DFT results

half-Heusler MgCuSn, (110) surface orientation, [11̄0] transport direction, no grain boundaries, purely diffuse surface scattering
functional: r²SCAN + a Boltzmann size-effect model
remark: not checked against measurements; its bulk resistivity comes from a calculation that missed its lab check
thin-film resistivity at 295 K and 5 nm thickness: 12.7 uOhm cm
thin-film resistivity at 295 K and 10 nm thickness: 9.63 uOhm cm
thin-film resistivity at 295 K and 20 nm thickness: 7.78 uOhm cm

bare RuAl(110) surface, Zr atom (bonded to 3 N and 5 C) of intact adsorbed ZrCp(NMe2)3, coverage 1.00 × 10¹⁴ cm⁻²
functional: RPBE ΔSCF on r²SCAN+rVV10 geometries
remark: not checked against measurements; less sure for a transition metal in a compound
core-level Zr 3d5/2 binding-energy shift (relative to Zr bonded to 3 N and 5 C in gaseous ZrCp(NMe2)3, after adding the adsorbate-free surface's work function): -0.44 eV

rhodium aluminide [Pm3̄m], freestanding nanowire (growth direction [111], diameter 0.96 nm), wire stoichiometry Al₁₄Rh₁₄, 28 atoms in the 1D unit cell, temperature 300 K, axial current flow
functional: PBEsol on rescaled r²SCAN geometries
remark: not checked against measurements
ballistic conductance at E − E_F = -0.2 eV: 1.98 G₀
ballistic conductance at E − E_F = -0.1 eV: 3.39 G₀
ballistic conductance at E − E_F = +0.1 eV: 2.93 G₀
ballistic conductance at E − E_F = +0.2 eV: 3.21 G₀

Mg_Zn + V_O complex at the (213̄0)-plane 180° domain wall in wurtzite ZnO, IDB* inversion domain boundary, kinks every 2½ unit cells, wall step by motion of these kinks, defect charge 0, positions (0.333, 0.667, 0) and (0.333, 0.667, -0.5) in units of the nonpolar parent's lattice vectors, 1 defect per 89 Å² of wall
functional: HSE06 on r²SCAN+rVV10 geometries
remark: not checked against measurements
binding energy of the defect to the domain wall, positive for attraction: 0.105 eV
magnitude of ΔE between the domains on either side of the wall: 0.418 eV

hexagonal lanthanum(III) oxide, Ni interstitial, dopant-favourable growth limit, μ_Ni − μ_Ni(elemental) = 0 eV
functional: r²SCAN with HSE06 band edges
remark: a lower state may be missing; not checked against measurements
defect formation energy at mid-gap: 2.84 eV

(CH3)2NNH2 adsorbed on Mo(110)
functional: detailed balance with unit sticking on rev-vdW-DF2
remark: this method missed its lab check on binding energies
log₁₀ of the desorption rate coefficient in s⁻¹ at 200 °C: -0.2
log₁₀ of the desorption rate coefficient in s⁻¹ at 300 °C: 3.0
log₁₀ of the desorption rate coefficient in s⁻¹ at 400 °C: 5.1

the reaction cyclo[CH2CH2CH2CH2CH]* → cyclo[CH2CH2CH2CHCH]* + H* on Si-terminated MnP-type RhSi(011) (axes b < a < c)
functional: rev-vdW-DF2
stretched C-H bond length in the TS geometry (bond breaking): 1.88 angstrom
magnitude of the imaginary frequency at the transition state in the rigid-slab approximation: 259 cm^-1
net Bader charge on the adsorbate in the activated complex: -0.29 e
ZPE difference between transition state and initial state: -0.18 eV

gaseous Co(MeCp)H⁺, triplet, rearranged, cation of: hydrido(methylcyclopentadienyl)cobalt
functional: ωB97X-D3(BJ)
Hirshfeld charge on Co: 0.49 e
Hirshfeld spin population on the Co atom: 1.94

gas-phase dissociation RhCp(C2Me2)(CO) → Rh(C2Me2)(CO) + Cp, C2Me2: 2-butyne
functional: PBE0-D3(BJ)//ωB97X-D3(BJ)
remark: not checked against measurements
0 K bond dissociation energy: 3.32 eV

SiMe3(NMe2) adsorbed on Si(100)-(2×1), with one OH and one H on each dimer, and every OH on the same side of the row, undissociated, 0.85 molecules/nm²
functional: HSE06-D3//r²SCAN+rVV10
remark: not checked against measurements
adsorbate binding energy E_b (more negative = stronger binding): -0.85 eV

HN(CH₃)₂ on Co(0001)
functional: optB88-vdW//rev-vdW-DF2
remark: the same calculation in rev-vdW-DF2 missed its lab check
adsorption energy ΔE_ads (exothermic negative): -1.15 eV
ΔE_f (vs. CH₄(g), NH₃(g), H₂(g)): 0.73 eV

disordered RuO₂ layer on Ru(0001), with 3.8 OH per nm² (a model of ruthenium's native oxide), reaction O-H* + HfCl4 → O-HfCl3* + HCl at a full inhibitor layer of acetylacetone (enol) (bound by Hacac + OH* → C5H7O2* + H2O; 2.5 per nm²), 1.57 nm² supercell, gas pressure 10 Pa
functional: transition-state theory on optB88-vdW//r²SCAN+rVV10
remark: not checked against measurements; from a constrained structure, not a true saddle; its electronic state is in doubt; one patch of a glass that a learned potential made; the true top may be higher; with estimated vibrations
Arrhenius activation energy at 250 °C, relative to the adsorbed state: 0.64 eV
common logarithm of the forward reaction rate coefficient (per second, from the adsorbed state) at 250 °C: 6.9
log10 of the reactive sticking coefficient at 250 °C: 0.0